DFT results

At the r2SCAN molecular dynamics level, the recoil ejection of HfCl2 from the surface of amorphous HfO2 (6.7 OH per nm²) after substitution of Cl for OH at 3.3 per nm² (collective outward surface-normal recoil of 19.18 eV on HfCl2 with its co-shared ligands, 5 Hf-O and 2 Cl-Hf substrate bonds, Hf 3.39 Å below the highest atom, 1.19 nm² cell, 0 K, one trajectory, ejecta = kicked atoms and ligands that came along, less those that separated) (remark: may be off, as the trajectory didn't conserve energy well; a learned potential made the glass) shows a normal-component kinetic energy of the leaving fragment at 142.3 fs of 2.50 eV, a normal-component kinetic energy of the leaving fragment at 184.3 fs of 1.21 eV, a normal-component kinetic energy of the leaving fragment at 246.81 fs of 0.51 eV, a normal-component kinetic energy of the leaving fragment at 370.31 fs of 0.14 eV and a normal-component kinetic energy of the leaving fragment at 503.22 fs of 0.25 eV. At the r2SCAN molecular dynamics level, the recoil ejection of ZrF from the surface of ZrO2(-111) (monoclinic), bare then modified, O ⟶ 2 F at 10.5 nm⁻² (outward-normal kick to the whole ZrF group incl. shared ligands, 3 Zr-O, 4 Zr-F and 1 F-Zr bonds to the surface, Zr 4.33 Å below the highest atom, 1.33 nm² cell, 0 K, one trajectory, 19.78 eV recoil, departing fragment = kicked atoms plus ligands that stayed on them, minus any that broke away) (remark: may be off, as the trajectory didn't conserve energy well) shows a normal-component kinetic energy of the leaving fragment at 84.69 fs of 5.82 eV, a normal-component kinetic energy of the leaving fragment at 101.42 fs of 3.88 eV, a normal-component kinetic energy of the leaving fragment at 123.56 fs of 1.62 eV, a normal-component kinetic energy of the leaving fragment at 160.08 fs of 0.93 eV, a normal-component kinetic energy of the leaving fragment at 193.18 fs of 1.39 eV and a normal-component kinetic energy of the leaving fragment at 231.7 fs of 0.75 eV. According to r2SCAN molecular dynamics, the recoil ejection of SiBr from the surface of dimerized Si(100) (2×1) carrying 0.8 Br atoms/nm² on former H sites of an adlayer of one H per dimer atom (kick along the outward normal to the group SiBr as a whole, which has 3 Si-Si bonds to the surface and whose Si lies 2.08 Å below the highest atom, 1.18 nm² cell at 0 K, one trajectory after a recoil of 19.06 eV, the departing fragment being the kicked atoms with any ligands that hung on them, less any that have broken away) has a normal-component kinetic energy of the leaving fragment at 9.02 fs of 18.09 eV, a normal-component kinetic energy of the leaving fragment at 18.4 fs of 15.97 eV, a normal-component kinetic energy of the leaving fragment at 28.01 fs of 13.76 eV, a normal-component kinetic energy of the leaving fragment at 37.96 fs of 12.43 eV, a normal-component kinetic energy of the leaving fragment at 50 fs of 11.25 eV and a normal-component kinetic energy of the leaving fragment at 60.77 fs of 10.41 eV.